Calculated properties

| Crystal | System | Functional | Remark | Result |
|---|---|---|---|---|
| dissociation of BOC(CH3)(CHC(CH3)(O))* into acac* and B* on Ru(10-15) | acac: acetylacetonate | harmonic transition-state theory on optB88-vdW//rev-vdW-DF2 | the same calculation in rev-vdW-DF2 missed its lab check on barriers | log10(k_f/s⁻¹) at 200 °C 3.8; log10(k_f/s⁻¹) at 300 °C 5.4; log10(k_f/s⁻¹) at 400 °C 6.5; log10 of the reverse rate constant in s⁻¹ at 300 °C, per site at unit coverages 6.3 |
| wurtzite-phase Al0.67Sc0.33N in which phosphorus occupies 8.33% of the anion positions | stress-free, one quasi-random Al32Sc16P4N44 cell, lowest unconstrained path found for polarization reversal in 48 formula units | PBEsol | not checked against measurements | polarization reversal barrier 56.0 meV per formula unit |
| amorphous InGaZnO4 with a low mass density of 5.24 g cm⁻³ | In atom (bonded to 5 O at 2.06 to 2.26 Å), defect-free, quenched sample 1 | LAK on r2SCAN geometries | such values missed their lab check, which had only other elements; a learned potential made the glass | quadrupole coupling constant C_Q of ¹¹⁵In 256 MHz |
| gas-phase reaction Si(GeH3)(NMe2)3 → Si(NMe2)3 + GeH3 | - | PBE0-D3(BJ) | - | enthalpy of bond dissociation at 298 K 303.5 kJ/mol; ΔS of reaction at T = 298 K and p = 1 bar 177 J/(mol K) |